DFT results

Sr2Pd5Cu5 (Pmmm, #47) by r²SCAN -> number of electrons in occupied 4d states per Pd atom 9.6, mean energy of the filled palladium 4d states measured from the Fermi level -2.57 eV, number of electrons in occupied 3d states per Cu atom 9.8, mean energy of the filled copper 3d states measured from the Fermi level -2.48 eV
MgZrMn4 (F-43m, #216) by r²SCAN -> number of electrons in occupied 4d states per Zr atom 3.5, mean energy of the filled zirconium 4d states measured from the Fermi level -1.72 eV, number of electrons in occupied 3d states per Mn atom 5.7, mean energy of the filled manganese 3d states measured from the Fermi level -2.68 eV
BaCuSn2Se4 (Cmcm, #63) by r²SCAN+rVV10 -> number of electrons in occupied 5p states per Sn atom 1.8, number of electrons in occupied 4p states per Se atom 4.8, mean energy of the filled selenium 4p states measured from the Fermi level -2.97 eV
Pu7AsBr12 (R-3, #148) by r²SCAN+U -> number of electrons in occupied 6d states per Pu atom 1.4, number of electrons in occupied 5f states per Pu atom 5.8, mean energy of the filled plutonium 5f states measured from the Fermi level -0.97 eV, number of electrons in occupied 4s states per As atom 1.3, mean energy of the filled arsenic 4s states measured from the Fermi level -10.88 eV, number of electrons in occupied 4p states per As atom 3.7
NaTlBe2F6 (C2/c, #15) by r²SCAN -> number of electrons in occupied 6s states per Tl atom 1.8, occupied Tl 6s band centre relative to the VBM -1.39 eV, number of electrons in occupied 6p states per Tl atom 0.3, occupied Tl 6p band centre relative to the VBM -3.14 eV, number of electrons in occupied 2p states per F atom 5.6, occupied F 2p band centre relative to the VBM -3.07 eV
Ac2NiCoO6 (R-3, #148) by r²SCAN+U -> number of electrons in occupied 5f states per Ac atom 0.4, occupied Ac 5f band centre relative to the VBM -2.81 eV, number of electrons in occupied 2p states per O atom 4.8, occupied O 2p band centre relative to the VBM -2.70 eV
Cs2MoI2Cl4 (I4/mmm, #139) by r²SCAN+U+rVV10 -> number of electrons in occupied 5p states per Cs atom 6.0, occupied Cs 5p band centre relative to the VBM -6.98 eV, number of electrons in occupied 4d states per Mo atom 4.5, occupied Mo 4d band centre relative to the VBM -3.40 eV, number of electrons in occupied 5p states per I atom 5.4, occupied I 5p band centre relative to the VBM -0.85 eV
Y6Ni2N (P21/c) by r²SCAN -> number of electrons in occupied 4d states per Y atom 2.0, mean energy of the filled yttrium 4d states measured from the Fermi level -1.58 eV, number of electrons in occupied 3d states per Ni atom 8.9, mean energy of the filled nickel 3d states measured from the Fermi level -1.96 eV, number of electrons in occupied 2p states per N atom 4.2, mean energy of the filled nitrogen 2p states measured from the Fermi level -3.64 eV
Sc2V4Ga3N3 (C2/c) by r²SCAN -> number of electrons in occupied 4p states per Ga atom 2.5, mean energy of the filled gallium 4p states measured from the Fermi level -3.37 eV, number of electrons in occupied 2p states per N atom 4.1, mean energy of the filled nitrogen 2p states measured from the Fermi level -5.53 eV
CaCr2Al10 (P4/nmm, #129) by r²SCAN -> number of electrons in occupied 3d states per Cr atom 5.4, mean energy of the filled chromium 3d states measured from the Fermi level -1.85 eV, number of electrons in occupied 3p states per Al atom 2.2, mean energy of the filled aluminum 3p states measured from the Fermi level -3.79 eV
BaPt (P63/mmc, #194) by r²SCAN -> number of electrons in occupied 5p states per Ba atom 6.0, mean energy of the filled barium 5p states measured from the Fermi level -13.89 eV, number of electrons in occupied 5d states per Pt atom 9.4, mean energy of the filled platinum 5d states measured from the Fermi level -2.82 eV
Na2GaPuBr6 (R3) by r²SCAN+U -> number of electrons in occupied 4p states per Br atom 5.4, occupied Br 4p band centre relative to the VBM -2.16 eV
rock-salt VC (Fm-3m, #225) by r²SCAN -> number of electrons in occupied 3d states per V atom 3.8, mean energy of the filled vanadium 3d states measured from the Fermi level -3.84 eV, number of electrons in occupied 2p states per C atom 3.3, mean energy of the filled carbon 2p states measured from the Fermi level -4.61 eV
Bi2ZnF8 (C2/m, #12) by r²SCAN -> number of electrons in occupied 2p states per F atom 5.7, occupied F 2p band centre relative to the VBM -2.80 eV
ordered BiSb0.5As1.5 (Pmmn, #59) by r²SCAN+rVV10 -> number of electrons in occupied 6s states per Bi atom 1.9, mean energy of the filled bismuth 6s states measured from the Fermi level -10.98 eV, number of electrons in occupied 6p states per Bi atom 2.6, mean energy of the filled bismuth 6p states measured from the Fermi level -3.74 eV, number of electrons in occupied 5s states per Sb atom 1.8, mean energy of the filled antimony 5s states measured from the Fermi level -9.07 eV
NbFeSn2 (I4mm, #107) by r²SCAN -> number of electrons in occupied 4d states per Nb atom 4.4, mean energy of the filled niobium 4d states measured from the Fermi level -2.39 eV, number of electrons in occupied 3d states per Fe atom 6.8, mean energy of the filled iron 3d states measured from the Fermi level -2.49 eV, number of electrons in occupied 5s states per Sn atom 1.4, mean energy of the filled tin 5s states measured from the Fermi level -8.02 eV
LaCuAuIn (F-43m) by r²SCAN -> number of electrons in occupied 5d states per Au atom 9.5, mean energy of the filled gold 5d states measured from the Fermi level -4.70 eV, number of electrons in occupied 5s states per In atom 1.3, mean energy of the filled indium 5s states measured from the Fermi level -5.51 eV, number of electrons in occupied 5p states per In atom 2.4, mean energy of the filled indium 5p states measured from the Fermi level -2.39 eV
C6H12CoN8O8 (P-1, #2) by r²SCAN+rVV10 -> number of electrons in occupied 3d states per Co atom 7.2, occupied Co 3d band centre relative to the VBM -1.84 eV, number of electrons in occupied 2p states per C atom 2.2, occupied C 2p band centre relative to the VBM -5.47 eV, number of electrons in occupied 2p states per O atom 4.7, occupied O 2p band centre relative to the VBM -4.78 eV
CeOs2Si2 (I4/mmm, #139) by r²SCAN -> number of electrons in occupied 3p states per Si atom 2.7, mean energy of the filled silicon 3p states measured from the Fermi level -3.80 eV
PdAu3Zn6 (P21/m) by r²SCAN -> number of electrons in occupied 4d states per Pd atom 9.6, mean energy of the filled palladium 4d states measured from the Fermi level -3.23 eV, number of electrons in occupied 5d states per Au atom 9.8, mean energy of the filled gold 5d states measured from the Fermi level -5.22 eV, number of electrons in occupied 3d states per Zn atom 10, mean energy of the filled zinc 3d states measured from the Fermi level -7.83 eV
CeIrSb (Pnma) by r²SCAN -> number of electrons in occupied 5s states per Sb atom 1.5, mean energy of the filled antimony 5s states measured from the Fermi level -10.12 eV, number of electrons in occupied 5p states per Sb atom 3.3, mean energy of the filled antimony 5p states measured from the Fermi level -3.63 eV
ordered Hf0.5Zr1.5CTe (P3m1, #156) by r²SCAN -> number of electrons in occupied 5d states per Hf atom 3.0, number of electrons in occupied 4d states per Zr atom 3.0, number of electrons in occupied 2p states per C atom 3.3, mean energy of the filled carbon 2p states measured from the Fermi level -3.50 eV, number of electrons in occupied 5s states per Te atom 1.7, mean energy of the filled tellurium 5s states measured from the Fermi level -12.57 eV
Cu3V(PO4)4 (Pm, #6) by r²SCAN -> number of electrons in occupied 3d states per Cu atom 9.1, mean energy of the filled copper 3d states measured from the Fermi level -2.84 eV, number of electrons in occupied 3d states per V atom 2.9, mean energy of the filled vanadium 3d states measured from the Fermi level -5.22 eV, number of electrons in occupied 3p states per P atom 1.0, mean energy of the filled phosphorus 3p states measured from the Fermi level -6.17 eV
TiAu4In (Pmmm) by r²SCAN -> number of electrons in occupied 5p states per In atom 2.3, mean energy of the filled indium 5p states measured from the Fermi level -4.49 eV
Cu6SnWS8 (F-43m) by r²SCAN -> number of electrons in occupied 3d states per Cu atom 9.7, occupied Cu 3d band centre relative to the VBM -2.32 eV, number of electrons in occupied 5s states per Sn atom 1.2, occupied Sn 5s band centre relative to the VBM -8.83 eV, number of electrons in occupied 5p states per Sn atom 2.0, number of electrons in occupied 5d states per W atom 4.9
KMgInI4 (P21/m, #11) by r²SCAN+rVV10 -> number of electrons in occupied 3p states per K atom 6.0, occupied K 3p band centre relative to the VBM -13.50 eV, number of electrons in occupied 5s states per In atom 2.0, occupied In 5s band centre relative to the VBM -2.59 eV, number of electrons in occupied 5p states per In atom 1.0, number of electrons in occupied 5p states per I atom 5.6
YFeSn3 (Cmmm) by r²SCAN -> number of electrons in occupied 5p states per Sn atom 2.8, mean energy of the filled tin 5p states measured from the Fermi level -3.16 eV
Sc3MgNi (P21/m, #11) by r²SCAN -> number of electrons in occupied 3d states per Sc atom 1.9, mean energy of the filled scandium 3d states measured from the Fermi level -1.32 eV, number of electrons in occupied 3d states per Ni atom 8.8, mean energy of the filled nickel 3d states measured from the Fermi level -2.36 eV
Ba2Au3ZnBi4 (P-4m2, #115) by r²SCAN+rVV10 -> number of electrons in occupied 6s states per Bi atom 1.9, mean energy of the filled bismuth 6s states measured from the Fermi level -11.23 eV, number of electrons in occupied 6p states per Bi atom 3.9, mean energy of the filled bismuth 6p states measured from the Fermi level -3.07 eV
Ba5Bi2OS (P4/mmm) by r²SCAN+rVV10 -> number of electrons in occupied 2p states per O atom 5.3, occupied O 2p band centre relative to the VBM -2.95 eV, number of electrons in occupied 3p states per S atom 5.4, occupied S 3p band centre relative to the VBM -2.49 eV
Pd5Cu4Ga (P4/mmm, #123) by r²SCAN -> number of electrons in occupied 4p states per Ga atom 2.2, mean energy of the filled gallium 4p states measured from the Fermi level -4.39 eV
NbNi9Sn2 (P4/mmm, #123) by r²SCAN -> number of electrons in occupied 4d states per Nb atom 4.3, mean energy of the filled niobium 4d states measured from the Fermi level -3.76 eV, number of electrons in occupied 3d states per Ni atom 8.9, mean energy of the filled nickel 3d states measured from the Fermi level -2.21 eV, number of electrons in occupied 5s states per Sn atom 1.4, mean energy of the filled tin 5s states measured from the Fermi level -8.88 eV